[r2SCAN] Y36W5MoO72 [P-1]: volume = 13.5 Å^3/atom
[r2SCAN+rVV10] Ag18Bi5PtSe18 [P1]: ρ = 7.83 g/cm^3, energy above the convex hull of competing phases = 71 meV per atom, crystal binding energy relative to isolated atoms = 3.14 eV/atom, density of states at the Fermi level = 0.17 per eV per atom
[G0W0 from r2SCAN (with r2SCAN's spin-orbit coupling added)] wurtzite-stannite Ag2ZnGeS4: calculated direct bandgap Eg,dir (G0W0 with SOC) = 2.03 eV, calculated energy difference between the lowest direct and fundamental quasiparticle gaps (G₀W₀ including spin–orbit coupling) = 0.00 eV
[r2SCAN+U] Ca16HfV15O48 [P-1]: K0 = 185 GPa
[a search for surface states (r2SCAN)] TiSnO4 [Cmmm], face: (1 0 0): calculated portion of the bandgap spanned by surface states = 0.43 eV, calculated extent of occupied surface states into the band gap = 0.43 eV, calculated extent of unoccupied surface states into the band gap = 0.00 eV
[r2SCAN] VFeCoGa [F-43m]: maximum local magnetic moment = 1.79 μB, μ_0M_s = 0.00 T, absolute DOS spin polarization at EF = 0.00 %
[r2SCAN] (111)-oriented full-Heusler Ni2NbGa surface, spin-paired calculation: surface energy σ = 2.02 J m⁻²
[r2SCAN] WNi12Ga3 [P4/mmm] (remark: the magnetic order is undecided): maximum local magnetic moment = 0.44 μB, μ_0M_s = 0.08 T, absolute DOS spin polarization at EF = 55 %, energy advantage of parallel spin alignment over the best alternative arrangement = 0.0 meV per magnetic atom
[r2SCAN] SrGe3 [P63/mmc]: modulus of rigidity = 16 GPa, modulus of elasticity = 41 GPa
[r2SCAN] Zr3Cu4Ge6 [I4/mmm]: volume = 16.0 Å^3/atom
[r2SCAN+rVV10] CsSb2S4 [P-1]: modulus of rigidity = 13 GPa, modulus of elasticity = 32 GPa
[r2SCAN] beta-Ga2O3 [C2/m]: ρ = 5.90 g/cm^3, energy above the convex hull of competing phases = -333 meV per atom, crystal binding energy relative to isolated atoms = 4.88 eV/atom; vs expt.: density 5.88 g/cm³ (β, X-ray density), cohesive energy 4.94 eV per atom (heats of formation)
[r2SCAN] Y3Fe2Ru4 [P-1]: magnetic moment = 0.67 μB/atom
[r2SCAN+U] PbNi2F6 [P-31m] (remark: the magnetic order is undecided): maximum local magnetic moment = 1.75 μB, μ_0M_s = 0.00 T, energy advantage of parallel spin alignment over the best alternative arrangement = 0.0 meV per magnetic atom
[r2SCAN+U+rVV10] La2MgNiO6 [R-3]: modulus of rigidity = 76 GPa, modulus of elasticity = 200 GPa
[r2SCAN] (02-21)-oriented Ti3NbAl2 surface [P-3m1]: electron work function = 3.66 eV